Relaxed structures from a DFT study of interstitial C near the interface of HfO2/SiO2 on Si(001) (model 2)

They can include metastable forms and reference structures, such as a clean host or a free molecule. Learned potentials proposed many of the starting structures, and made any amorphous part.

A periodic cell (CH4Hf33O130Si122), relaxed in HSE06:
290
Lattice="10.8885 0 0 0 10.8885 0 -0.2638 -0.329 39.0348" pbc="T T T"
O 7.928 7.927 0.241
O 2.709 8.035 0.303
O 2.646 2.524 0.393
Si 1.62 6.863 0.635
Si 8.99 9.124 0.588
Si 7.321 1.577 0.667
Si 6.808 6.833 0.716
Si 1.551 1.377 0.768
Si 8.937 3.389 0.752
Si 3.722 3.664 0.83
Si 3.817 9.152 0.773
Si 10.747 7.985 1.77
Si 5.439 2.479 1.886
Si 7.998 5.191 1.94
Si 10.744 2.491 1.98
Si 2.594 5.272 2.091
Si 5.341 7.994 2.111
Si 2.647 10.687 2.074
Si 8.068 10.715 2.067
Si 9.435 6.595 3.224
Si 4.069 1.165 3.339
Si 1.191 9.299 3.289
Si 9.495 1.107 3.409
Si 1.18 3.902 3.361
Si 6.668 3.874 3.35
Si 3.997 6.588 3.427
Si 6.674 9.395 3.424
Si 2.64 2.539 4.65
Si 8.09 7.964 4.646
Si 8.076 2.513 4.678
Si 5.341 5.213 4.749
Si 10.739 5.275 4.697
Si 2.579 7.971 4.68
Si 10.818 10.641 4.747
Si 5.326 10.717 4.785
Si 1.305 1.157 6.032
Si 1.242 6.611 6.05
Si 6.725 6.608 6.033
Si 6.722 1.187 6.08
Si 3.964 3.875 6.084
Si 9.406 3.889 6.052
Si 3.938 9.324 6.066
Si 9.424 9.301 6.072
Si 5.361 2.539 7.431
Si 10.809 2.521 7.37
Si 2.605 5.26 7.412
Si 8.059 5.253 7.412
Si 5.334 7.955 7.384
Si 10.791 7.956 7.426
Si 2.616 10.695 7.432
Si 8.065 10.688 7.413
Si 9.441 1.175 8.745
Si 6.697 9.31 8.748
Si 4.002 1.16 8.758
Si 1.255 3.886 8.755
Si 6.713 3.913 8.796
Si 3.975 6.616 8.777
Si 9.423 6.599 8.77
Si 1.251 9.328 8.784
Si 2.65 2.54 10.085
Si 8.126 2.566 10.124
Si 10.769 5.232 10.114
Si 5.338 5.266 10.143
Si 8.062 7.961 10.117
Si 5.349 10.675 10.096
Si 10.744 10.669 10.113
Si 2.625 7.986 10.152
Si 1.253 1.167 11.366
Si 6.751 1.152 11.385
Si 4.001 3.877 11.487
Si 1.216 6.601 11.458
Si 6.717 6.619 11.501
Si 9.385 9.317 11.511
Si 4.008 9.355 11.508
Si 9.461 3.922 11.564
Si 0.013 2.503 12.809
Si 5.436 2.478 12.757
Si 2.592 5.254 12.787
Si 8.024 10.726 12.837
Si 2.577 10.756 12.756
Si 8.039 5.277 12.924
Si 10.731 7.926 12.857
Si 5.412 8.018 12.867
Si 3.96 1.234 14.081
Si 9.483 1.169 14.111
Si 3.994 6.609 14.087
Si 1.253 9.345 14.086
Si 1.362 3.837 14.231
Si 6.718 3.795 14.233
Si 6.655 9.466 14.315
Si 9.334 6.676 14.354
Si 4.947 4.878 15.303
Si 3.381 3.1 15.411
Si 10.531 4.92 15.379
Si 2.8 8.157 15.358
Si 10.645 10.524 15.428
Si 8.372 2.65 15.533
Si 4.867 10.527 15.532
Si 8.275 8.45 15.685
O 9.412 3.852 15.894
O 3.864 9.283 15.89
O 9.527 9.453 15.994
H 0.405 0.268 16.609
O 2.076 7.454 16.631
H 5.248 5.228 16.72
O 0.431 5.333 16.721
O 8.051 1.884 16.934
O 5.051 0.389 16.977
O 3.795 2.696 16.977
O 7.562 8.318 17.172
Si 1.181 6.47 17.523
Si 4.649 1.673 17.893
O 0.02 7.355 18.208
Si 7.611 1.454 18.433
O 2.131 5.633 18.538
O 7.578 10.706 18.499
O 6.085 2.054 18.584
Si 7.577 9.096 18.601
O 3.592 1.488 19.137
O 3.893 7.435 19.069
O 8.885 8.596 19.424
O 4.146 9.959 19.393
O 8.65 2.028 19.54
O 6.318 8.541 19.49
Si 10.344 7.905 19.601
Si 3.071 6.194 19.709
Si 4.748 8.547 19.867
Si 3.632 0.33 20.231
O 4.178 5.18 20.26
O 0.567 8.789 20.296
O 10.469 3.811 20.56
O 9.967 6.604 20.559
Si 9.653 2.406 20.796
O 6.786 5.815 20.77
O 2.019 6.583 20.907
O 2.225 -0.108 20.952
O 10.742 1.166 20.991
Si 5.423 5.131 21.288
O 4.252 8.376 21.418
O 4.59 0.678 21.468
O 5.584 3.581 21.667
Hf 8.268 6.718 21.696
Hf 1.951 8.525 21.723
O 6.997 10.472 21.731
Hf 0.252 5.252 21.813
Si 1.018 0.561 21.922
O 8.787 2.455 22.174
O 9.108 8.655 22.256
Si 5.696 0.22 22.509
O 6.829 7.961 22.643
Si 7.702 9.361 22.687
O 0.677 10.037 22.697
O 9.217 5.454 22.796
O 5.089 5.769 22.799
O 1.67 1.596 22.928
O 0.58 7.386 22.978
O 0.014 3.722 23.054
O 2.035 5.048 23.128
O 6.086 1.494 23.441
O 2.927 8.207 23.519
Hf 5.432 3.536 23.601
Hf 4.927 7.741 23.624
O 5.389 9.987 23.668
Hf 9.139 3.344 23.91
Hf 10.388 8.884 24.049
Hf 1.633 3.212 24.117
O 8.111 10.05 24.092
O 7.226 4.006 24.248
O 3.694 2.842 24.291
Hf 1.966 6.587 24.468
O 8.965 7.745 24.994
Hf 6.709 0.412 25.219
O -0.112 2.435 25.211
O 3.827 6.583 25.18
O 8.289 1.882 25.264
O 6.151 7.554 25.291
O 0.658 5.252 25.358
O 0.078 10.275 25.44
O 0.666 7.85 25.608
O 5.244 4.413 25.831
O 9.117 4.504 25.901
O 5.842 2.003 26.07
O 2.065 3.365 26.133
Hf 9.993 6.367 26.14
Hf 9.827 0.86 26.31
Hf 3.951 2.778 26.388
Hf 7.191 3.626 26.362
Hf 7.529 8.587 26.443
O 5.737 10.086 26.457
O 8.236 10.511 26.547
Hf 5.184 6.328 26.749
Hf 0.232 3.727 27.01
O 3.124 8.843 27.23
Hf 1.218 9.461 27.177
O 3.39 1.012 27.258
O 6.879 5.272 27.494
O 8.992 7.592 27.499
O 9.745 2.351 27.699
O 6.298 7.812 27.845
O 0.077 0.082 27.902
O -0.178 5.552 27.868
Hf 4.507 10.176 28.138
O 7.226 2.819 28.266
O 3.942 3.548 28.272
O 3.847 6.247 28.251
O 1.125 2.708 28.499
O 0.766 8.012 28.453
Hf 2.916 1.971 29.149
O 6.492 10.177 29.1
O 2.322 10.04 29.21
Hf 9.949 7.162 29.312
Hf 2.738 7.784 29.288
O 4.61 0.882 29.465
Hf 10.547 1.421 29.485
Hf 7.215 4.542 29.454
Hf 6.609 1.328 29.594
O 4.489 8.665 29.649
O 8.626 0.851 29.72
O 8.901 5.499 29.759
Hf 6.425 8.176 29.881
Hf 4.171 4.842 29.964
O 5.995 6.074 29.967
O 8.569 8.467 30.121
O 5.698 3.272 30.252
O 1.603 1.277 30.53
O 2.85 3.423 30.648
O 2.842 6.156 30.576
O 10.51 10.52 30.795
O 10.579 2.859 31.041
O -0.089 6.407 30.978
O 1.751 8.258 31.075
Hf 1.62 10.225 31.22
O 7.961 3.774 31.256
Hf 8.533 10.352 31.268
Hf 9.796 4.698 31.546
O 6.958 1.165 31.552
O 6.765 9.246 31.71
Hf 1.532 2.746 32.086
O 5.026 4.775 32.133
O 3.367 10.246 32.167
Hf 6.328 3.033 32.288
Hf 1.596 6.547 32.257
O 0.871 4.593 32.51
O 5.458 7.391 32.596
O 1.071 0.682 32.944
C 4.537 1.712 32.93
O 3.423 2.29 32.901
Si 4.775 6.013 33.17
Si 6.231 8.7 33.153
O 8.867 10.367 33.243
O 9.017 5.25 33.271
O 3.22 6.264 33.379
Si 4.114 -0.083 33.456
O 0.607 7.597 33.604
O 5.284 9.785 33.901
O 7.476 8.404 34.147
O 6.525 3.305 34.221
Si 1.576 0.868 34.467
O 1.471 2.55 34.492
O 5.602 5.759 34.523
Si 8.586 9.534 34.604
O 3.04 0.203 34.669
Si 9.225 5.112 34.855
O 10.134 3.784 35.111
Si 0.043 7.624 35.096
Si 6.372 4.538 35.241
O 9.945 8.904 35.227
O 10.006 6.36 35.478
Si 0.737 3.511 35.63
O 0.661 0.36 35.69
O 7.853 4.983 35.689
O 1.589 4.841 35.835
O 7.909 10.365 35.839
O 1.312 7.491 36.13
O 5.468 4.237 36.537
Si 1.896 6.123 36.79
O 0.671 2.618 36.972
O 3.512 6.132 36.981
Si 0.183 1.074 37.068
O 9.475 1.037 37.198
Si 8.309 -0.077 37.338
Si 4.654 5.146 37.591
O 7.069 0.609 38.153
O 1.109 5.863 38.198
O 8.939 9.576 38.2
O 0.832 0.389 38.373
H 9.042 3.462 38.406
O 5.721 6.018 38.433
O 3.921 4.056 38.503
H 4.178 9.415 38.597

A periodic cell (CH4Hf33O130Si122), relaxed in HSE06:
290
Lattice="10.8885 0 0 0 10.8885 0 -0.2638 -0.329 39.0348" pbc="T T T"
O 7.942 7.951 0.229
O 2.713 8.056 0.293
O 2.658 2.548 0.369
Si 1.628 6.88 0.624
Si 9.003 9.148 0.578
Si 1.561 1.403 0.746
Si 7.326 1.594 0.655
Si 8.944 3.408 0.741
Si 6.825 6.854 0.706
Si 3.739 3.685 0.803
Si 3.825 9.169 0.76
Si 10.756 8.003 1.759
Si 5.447 2.499 1.874
Si 8.009 5.21 1.932
Si 10.754 2.511 1.967
Si 2.609 5.289 2.072
Si 5.351 8.012 2.097
Si 2.654 10.709 2.054
Si 8.077 10.735 2.057
Si 9.445 6.613 3.215
Si 4.076 1.183 3.325
Si 1.193 3.921 3.346
Si 6.676 3.892 3.34
Si 1.201 9.32 3.276
Si 9.505 1.127 3.397
Si 4.007 6.606 3.413
Si 6.683 9.413 3.412
Si 2.647 2.556 4.639
Si 8.098 7.981 4.637
Si 8.084 2.531 4.668
Si 5.348 5.23 4.739
Si 10.75 5.292 4.686
Si 2.588 7.988 4.667
Si 10.826 10.658 4.736
Si 5.333 10.734 4.772
Si 1.313 1.174 6.023
Si 9.415 3.906 6.042
Si 1.251 6.628 6.04
Si 6.733 6.624 6.024
Si 6.729 1.203 6.069
Si 3.971 3.891 6.074
Si 3.946 9.34 6.056
Si 9.432 9.318 6.062
Si 10.816 2.536 7.362
Si 5.367 2.553 7.423
Si 2.611 5.276 7.404
Si 8.067 5.268 7.403
Si 5.341 7.971 7.376
Si 10.797 7.971 7.418
Si 2.622 10.71 7.423
Si 8.071 10.704 7.404
Si 9.447 1.19 8.737
Si 1.261 3.901 8.747
Si 6.703 9.325 8.741
Si 4.008 1.174 8.75
Si 6.72 3.928 8.787
Si 3.981 6.631 8.769
Si 9.429 6.614 8.762
Si 1.257 9.343 8.776
Si 2.655 2.553 10.078
Si 8.131 2.579 10.118
Si 10.774 5.245 10.108
Si 5.344 5.279 10.136
Si 2.63 8 10.146
Si 8.067 7.974 10.11
Si 5.354 10.688 10.09
Si 10.749 10.682 10.106
Si 1.258 1.18 11.361
Si 6.756 1.165 11.38
Si 4.006 3.89 11.481
Si 1.221 6.614 11.452
Si 6.722 6.631 11.495
Si 9.389 9.33 11.506
Si 4.013 9.367 11.503
Si 9.466 3.934 11.558
Si 0.017 2.515 12.804
Si 5.439 2.489 12.753
Si 2.595 5.264 12.782
Si 8.027 10.738 12.832
Si 2.581 10.767 12.753
Si 8.042 5.288 12.919
Si 10.734 7.937 12.851
Si 5.415 8.029 12.864
Si 3.964 1.245 14.079
Si 9.486 1.18 14.108
Si 3.997 6.618 14.084
Si 1.255 9.355 14.082
Si 1.366 3.847 14.228
Si 6.721 3.806 14.23
Si 6.658 9.477 14.311
Si 9.338 6.686 14.35
Si 4.95 4.886 15.302
Si 3.383 3.107 15.414
Si 10.534 4.93 15.377
Si 2.801 8.165 15.355
Si 10.647 10.534 15.424
Si 8.374 2.659 15.532
Si 4.869 10.537 15.531
Si 8.277 8.46 15.683
O 9.416 3.861 15.892
O 3.866 9.291 15.884
O 9.529 9.463 15.99
H 0.408 0.277 16.605
O 2.079 7.463 16.629
H 5.252 5.237 16.718
O 0.434 5.344 16.718
O 8.05 1.894 16.932
O 5.046 0.394 16.978
O 3.789 2.7 16.981
O 7.562 8.327 17.169
Si 1.182 6.482 17.523
Si 4.644 1.677 17.898
O 0.02 7.364 18.206
Si 7.608 1.461 18.431
O 2.13 5.645 18.541
O 7.575 10.713 18.496
O 6.082 2.061 18.583
Si 7.576 9.102 18.6
O 3.593 1.49 19.145
O 3.891 7.442 19.084
O 8.887 8.605 19.418
O 4.156 9.965 19.408
O 8.646 2.035 19.54
O 6.321 8.542 19.491
Si 10.342 7.908 19.602
Si 3.066 6.201 19.717
Si 4.752 8.551 19.882
Si 3.63 0.333 20.243
O 4.167 5.18 20.266
O 0.566 8.787 20.301
O 10.468 3.811 20.567
O 9.959 6.604 20.555
Si 9.649 2.407 20.797
O 6.773 5.824 20.765
O 2.014 6.585 20.916
O 2.219 -0.11 20.953
O 10.733 1.162 20.985
Si 5.417 5.132 21.288
O 4.26 8.378 21.433
O 4.575 0.681 21.491
O 5.585 3.583 21.665
Hf 8.26 6.719 21.694
Hf 1.941 8.525 21.737
O 6.981 10.468 21.72
Hf 0.244 5.257 21.819
Si 1.007 0.557 21.92
O 8.785 2.455 22.176
O 9.103 8.646 22.241
Si 5.696 0.225 22.516
O 6.831 7.965 22.662
Si 7.704 9.368 22.677
O 0.666 10.036 22.698
O 9.207 5.46 22.796
O 5.089 5.767 22.804
O 1.655 1.597 22.922
O 0.571 7.388 22.987
O 0.005 3.732 23.064
O 2.028 5.048 23.136
O 6.093 1.498 23.446
O 2.928 8.206 23.529
Hf 5.428 3.537 23.601
Hf 4.927 7.731 23.639
O 5.411 9.995 23.689
Hf 9.132 3.337 23.917
Hf 1.626 3.208 24.115
Hf 10.357 8.889 24.054
O 8.159 10.085 24.053
O 3.691 2.823 24.282
O 7.221 3.998 24.256
Hf 1.956 6.585 24.476
O 8.95 7.762 25.031
Hf 6.714 0.393 25.218
O -0.119 2.43 25.209
O 3.823 6.567 25.178
O 8.285 1.872 25.268
O 6.146 7.539 25.317
O 0.655 5.253 25.378
O 0.076 10.273 25.435
O 0.651 7.849 25.614
O 5.234 4.385 25.822
O 9.107 4.502 25.908
O 5.848 1.972 26.096
O 2.061 3.343 26.128
Hf 9.978 6.364 26.159
Hf 9.822 0.852 26.305
Hf 3.947 2.745 26.373
Hf 7.184 3.618 26.372
Hf 7.491 8.567 26.507
O 5.738 10.063 26.465
O 8.234 10.488 26.538
Hf 5.17 6.301 26.762
Hf 0.234 3.719 27.015
O 3.102 8.806 27.231
Hf 1.197 9.433 27.161
O 3.382 0.979 27.252
O 6.845 5.241 27.514
O 8.947 7.541 27.538
O 9.756 2.336 27.695
O 0.081 0.064 27.897
O -0.185 5.536 27.882
O 6.24 7.788 27.886
Hf 4.503 10.119 28.143
O 3.81 6.22 28.24
O 7.252 2.804 28.272
O 3.923 3.521 28.254
O 0.718 7.997 28.442
O 1.128 2.696 28.508
Hf 2.927 1.937 29.129
O 6.485 10.114 29.099
O 2.313 9.999 29.215
Hf 9.923 7.114 29.342
Hf 2.697 7.752 29.27
O 4.606 0.827 29.458
Hf 6.62 1.277 29.539
Hf 10.555 1.392 29.473
Hf 7.189 4.49 29.5
O 8.643 0.789 29.65
O 4.449 8.626 29.675
O 8.896 5.419 29.772
Hf 4.147 4.831 29.946
O 5.964 6.034 29.951
Hf 6.379 8.133 29.953
O 5.651 3.218 30.218
O 8.532 8.413 30.169
O 1.619 1.24 30.514
O 2.788 6.12 30.55
O 2.852 3.388 30.655
O 10.509 10.516 30.821
O -0.131 6.344 31.003
O 1.664 8.216 31.034
O 10.594 2.809 31.075
Hf 1.608 10.184 31.197
O 7.867 3.765 31.349
Hf 8.509 10.353 31.262
O 6.99 1.128 31.46
Hf 9.746 4.635 31.571
O 6.729 9.311 31.741
Hf 1.554 2.723 32.054
O 4.944 4.788 32.078
Hf 1.571 6.522 32.248
Hf 6.122 2.93 32.28
O 3.289 10.066 32.261
O 0.901 4.553 32.518
O 5.568 7.347 32.451
O 3.913 2.243 32.687
O 1.169 0.736 32.939
C 4.76 1.372 33.048
Si 4.787 6.04 33.096
Si 6.252 8.65 33.151
O 8.881 10.375 33.237
O 9.058 5.3 33.28
O 3.252 6.385 33.325
Si 4.051 10.596 33.546
O 0.592 7.566 33.607
O 5.198 9.553 33.991
O 7.512 8.392 34.131
O 6.479 3.371 34.156
Si 1.598 0.879 34.487
O 1.616 2.566 34.491
O 5.626 5.828 34.455
Si 8.604 9.538 34.594
O 3.015 0.138 34.742
Si 9.26 5.115 34.855
O 10.205 3.792 35.056
Si 0.047 7.619 35.103
Si 6.378 4.593 35.181
O 9.958 8.906 35.226
O 10.025 6.353 35.523
Si 0.806 3.535 35.595
O 0.606 0.413 35.658
O 7.873 4.966 35.66
O 1.642 4.871 35.815
O 7.922 10.371 35.829
O 1.329 7.517 36.126
O 5.468 4.304 36.478
Si 1.919 6.153 36.786
O 0.696 2.651 36.942
O 3.53 6.179 36.992
Si 0.166 1.122 37.054
O 9.46 1.081 37.194
Si 8.311 -0.056 37.327
Si 4.675 5.177 37.571
O 7.066 0.621 38.142
O 1.123 5.877 38.185
O 8.954 9.607 38.192
O 0.83 0.428 38.346
H 9.048 3.488 38.397
O 5.749 6.031 38.421
O 3.954 4.067 38.474
H 4.188 9.429 38.583

A periodic cell (CH4Hf33O130Si122, charge -1, net moment 1 μB), relaxed in HSE06:
290
Lattice="10.8885 0 0 0 10.8885 0 -0.2638 -0.329 39.0348" pbc="T T T"
O 7.926 7.92 0.262
O 2.709 8.046 0.326
O 2.65 2.522 0.412
Si 1.621 6.87 0.633
Si 8.988 9.12 0.593
Si 7.326 1.574 0.667
Si 6.798 6.829 0.72
Si 1.552 1.375 0.772
Si 8.939 3.389 0.75
Si 3.729 3.664 0.823
Si 3.821 9.16 0.781
Si 10.748 7.986 1.775
Si 5.444 2.479 1.887
Si 7.997 5.188 1.94
Si 10.745 2.494 1.982
Si 2.599 5.275 2.085
Si 5.342 7.998 2.119
Si 2.649 10.692 2.084
Si 8.072 10.715 2.073
Si 9.434 6.595 3.225
Si 4.073 1.169 3.344
Si 1.192 9.301 3.294
Si 9.497 1.111 3.412
Si 1.184 3.907 3.358
Si 6.67 3.873 3.353
Si 3.995 6.59 3.429
Si 6.676 9.398 3.43
Si 8.092 7.966 4.649
Si 2.642 2.544 4.651
Si 8.077 2.514 4.682
Si 5.342 5.215 4.75
Si 10.741 5.277 4.697
Si 2.579 7.972 4.684
Si 10.82 10.644 4.751
Si 5.328 10.72 4.79
Si 1.308 1.161 6.035
Si 6.726 6.61 6.035
Si 6.723 1.189 6.085
Si 3.965 3.878 6.086
Si 9.408 3.892 6.054
Si 1.241 6.612 6.053
Si 3.939 9.326 6.069
Si 9.426 9.304 6.074
Si 5.361 2.542 7.434
Si 10.811 2.524 7.373
Si 2.606 5.263 7.415
Si 8.061 5.256 7.413
Si 5.336 7.958 7.387
Si 10.791 7.958 7.429
Si 2.617 10.698 7.434
Si 8.066 10.69 7.416
Si 9.443 1.178 8.747
Si 4.003 1.163 8.761
Si 1.256 3.89 8.758
Si 6.715 3.917 8.797
Si 3.976 6.619 8.779
Si 9.422 6.603 8.774
Si 1.252 9.331 8.785
Si 6.697 9.312 8.751
Si 2.651 2.544 10.088
Si 8.127 2.57 10.126
Si 10.77 5.236 10.117
Si 5.34 5.27 10.146
Si 8.062 7.964 10.122
Si 5.351 10.678 10.099
Si 10.744 10.671 10.114
Si 2.626 7.989 10.154
Si 1.253 1.169 11.366
Si 6.753 1.156 11.387
Si 4.003 3.881 11.489
Si 1.217 6.605 11.461
Si 6.717 6.621 11.506
Si 9.386 9.321 11.515
Si 4.009 9.357 11.51
Si 9.462 3.925 11.566
Si 0.013 2.504 12.808
Si 5.437 2.482 12.76
Si 2.593 5.258 12.79
Si 8.024 10.731 12.839
Si 2.578 10.759 12.757
Si 8.041 5.28 12.928
Si 10.732 7.93 12.86
Si 5.409 8.021 12.873
Si 3.961 1.238 14.081
Si 9.482 1.175 14.114
Si 3.989 6.614 14.095
Si 1.254 9.349 14.088
Si 1.363 3.837 14.227
Si 6.72 3.799 14.237
Si 6.655 9.47 14.315
Si 9.337 6.68 14.359
Si 4.947 4.88 15.305
Si 3.382 3.102 15.413
Si 10.539 4.924 15.38
Si 2.794 8.161 15.371
Si 10.645 10.528 15.428
Si 8.374 2.655 15.541
Si 4.867 10.532 15.534
Si 8.272 8.454 15.687
O 9.414 3.861 15.89
O 3.863 9.288 15.886
O 9.528 9.454 15.984
H 0.405 0.271 16.608
O 2.059 7.469 16.638
H 5.249 5.228 16.722
O 0.46 5.327 16.707
O 8.056 1.89 16.936
O 5.051 0.402 16.968
O 3.794 2.701 16.974
O 7.552 8.325 17.162
Si 1.186 6.464 17.539
Si 4.649 1.68 17.9
O 0.007 7.318 18.22
Si 7.614 1.459 18.442
O 2.156 5.626 18.527
O 7.566 10.712 18.483
O 6.088 2.066 18.575
Si 7.573 9.1 18.601
O 3.894 7.437 19.049
O 3.593 1.496 19.136
O 8.899 8.617 19.389
O 4.144 9.971 19.355
O 8.651 2.029 19.542
O 6.31 8.541 19.471
Si 10.334 7.893 19.614
Si 3.085 6.196 19.711
Si 4.736 8.558 19.85
Si 3.626 0.324 20.223
O 4.2 5.193 20.259
O 0.571 8.778 20.28
O 10.461 3.826 20.545
O 9.94 6.599 20.569
Si 9.653 2.423 20.808
O 6.8 5.784 20.808
O 2.215 -0.104 20.93
O 2.021 6.581 20.893
O 10.74 1.178 20.992
Si 5.414 5.139 21.333
O 4.233 8.406 21.393
O 4.595 0.655 21.454
O 5.542 3.589 21.715
Hf 1.946 8.521 21.73
O 6.994 10.43 21.68
Hf 0.264 5.248 21.831
Hf 8.271 6.686 21.751
Si 1.017 0.564 21.92
O 8.777 2.475 22.173
O 9.12 8.627 22.224
Si 5.712 0.185 22.48
O 6.844 7.957 22.662
Si 7.727 9.352 22.657
O 0.673 10.035 22.681
O 9.258 5.443 22.841
O 5.071 5.829 22.8
O 1.685 1.585 22.924
O 0.033 3.68 23.02
O 0.584 7.386 22.965
O 2.032 5.05 23.118
O 6.138 1.46 23.388
O 2.931 8.21 23.513
Hf 5.462 3.439 23.649
Hf 4.934 7.739 23.651
O 5.413 9.975 23.657
Hf 9.164 3.35 23.927
O 8.174 10.093 24.019
Hf 1.646 3.213 24.115
Hf 10.383 8.898 24.065
O 7.25 4.015 24.238
O 3.686 2.809 24.283
Hf 1.962 6.592 24.469
O 8.96 7.765 25.001
Hf 6.752 0.402 25.197
O -0.089 2.44 25.214
O 3.818 6.593 25.19
O 8.312 1.88 25.26
O 0.644 5.25 25.327
O 6.154 7.548 25.308
O 0.102 10.286 25.434
O 0.661 7.849 25.588
O 5.244 4.413 25.811
O 5.844 2.032 25.935
O 9.118 4.51 25.9
O 2.088 3.404 26.121
Hf 9.997 6.372 26.145
Hf 9.846 0.862 26.321
Hf 3.95 2.761 26.398
Hf 7.195 3.644 26.363
O 5.766 10.102 26.448
Hf 7.512 8.573 26.483
O 8.263 10.488 26.506
Hf 5.166 6.316 26.767
Hf 0.251 3.726 27.017
O 3.406 1 27.243
O 3.142 8.828 27.221
Hf 1.241 9.477 27.201
O 6.864 5.274 27.494
O 8.968 7.557 27.509
O 9.751 2.366 27.694
O 0.074 0.081 27.902
O -0.149 5.549 27.855
O 6.255 7.815 27.857
Hf 4.524 10.152 28.138
O 7.194 2.804 28.239
O 3.966 3.539 28.259
O 3.828 6.233 28.261
O 0.752 8.005 28.422
O 1.152 2.662 28.462
O 6.5 10.159 29.098
Hf 2.934 1.97 29.172
O 2.314 10.021 29.188
Hf 9.947 7.156 29.331
Hf 2.726 7.792 29.299
O 4.621 0.86 29.438
Hf 10.549 1.426 29.503
Hf 7.211 4.522 29.477
Hf 6.613 1.32 29.601
O 8.624 0.834 29.663
O 8.911 5.472 29.73
O 4.482 8.662 29.666
Hf 6.419 8.161 29.91
Hf 4.165 4.842 29.974
O 6.008 6.072 29.974
O 8.564 8.453 30.118
O 5.683 3.26 30.244
O 1.623 1.26 30.541
O 2.817 3.462 30.593
O 2.87 6.191 30.609
O 10.489 10.549 30.807
O 10.566 2.859 31.003
O -0.114 6.381 30.985
O 1.657 8.25 31.028
O 7.93 3.77 31.26
Hf 1.599 10.22 31.255
Hf 8.514 10.377 31.271
O 7.023 1.14 31.545
Hf 9.775 4.661 31.545
O 6.77 9.237 31.712
Hf 1.583 2.737 32.119
O 4.991 4.782 32.133
O 3.29 10.117 32.24
Hf 6.22 2.972 32.315
Hf 1.575 6.537 32.251
O 0.865 4.595 32.521
O 5.441 7.4 32.591
C 4.529 1.667 32.84
O 3.329 2.296 32.879
O 1.036 0.658 32.965
Si 4.745 6.025 33.165
Si 6.208 8.715 33.155
O 8.86 10.361 33.25
O 9.031 5.237 33.286
Si 4.111 -0.034 33.41
O 3.194 6.283 33.393
O 0.604 7.625 33.596
O 5.291 9.825 33.878
O 6.588 3.367 34.211
O 7.453 8.403 34.155
Si 1.586 0.862 34.47
O 1.402 2.534 34.532
O 5.562 5.783 34.529
Si 8.571 9.525 34.6
O 3.049 0.217 34.667
Si 9.216 5.128 34.87
Si 0.045 7.635 35.084
O 10.086 3.788 35.197
Si 6.381 4.581 35.223
O 9.928 8.9 35.239
O 10.03 6.362 35.48
O 0.681 0.339 35.715
Si 0.702 3.497 35.662
O 7.837 5.077 35.707
O 7.901 10.357 35.848
O 1.571 4.822 35.863
O 1.315 7.497 36.127
O 5.487 4.256 36.534
Si 1.882 6.122 36.779
O 0.658 2.609 37.016
O 3.497 6.129 36.997
Si 0.192 1.057 37.073
O 9.481 1.019 37.224
Si 8.31 -0.087 37.334
Si 4.653 5.145 37.577
O 7.072 0.598 38.165
O 1.101 5.88 38.203
O 8.931 9.565 38.209
O 0.832 0.373 38.393
H 9.045 3.465 38.407
O 3.937 4.043 38.499
O 5.7 6.023 38.45
H 4.184 9.423 38.608
